CoAl6Ge2 (space group P-62c) was studied in LAK (remark: doubtful: it includes the strain energy of another functional's geometry), where its energy relative to the P-62m ordering with 50% unlike pairs equals 189.5 meV/atom.